* α-Al2O3 (R-3c), Hf on Al's site next to Zr on Al's site, charge +1, spin 1/2, about C3 symmetry, nucleus: Al with 6 O at 1.83 to 2.01 Å, 3.49 Å from the atom with the most spin, mean of 3 alike: PBEsol on HSE06 geometries ²⁷Al quadrupolar coupling constant -3.81 MHz, site spin magnetisation (Voronoi-cell integration) 0.001 electrons
* wurtzite AlN (P63mc), Be on Al's site, charge 0, spin 1/2, about C3v symmetry, nucleus: Al with 4 N at 1.89 to 1.91 Å, 4.97 Å from the atom with the most spin, mean of 3 alike: r²SCAN on HSE06 geometries ²⁷Al quadrupolar coupling constant 1.54 MHz, site spin magnetisation (Voronoi-cell integration) 0.003 electrons